PBEsol ΔSCF on r2SCAN+rVV10 geometries run on Ru(0001)-(2×2) with 0.25 ML of O in hcp sites, surface Ru atom (bonded to 9 Ru, and to O of the adsorbate; 1.2 Å below the adsorbate-free surface's top heavy atom; one of 3 alike) beside reacted RuO4 (split into O2Ru (on Ru) and 2 × O (on Ru)), surface concentration Γ = 0.99 nm⁻² (remark: its lab check passed, but had no case like this; other products may be lower) finished: core-level Ru 3d5/2 binding energy (from the Fermi level, calibrated to one measured line) = 279.97 eV, core-level Ru 3d5/2 binding-energy shift (relative to the substrate's own line) = -0.02 eV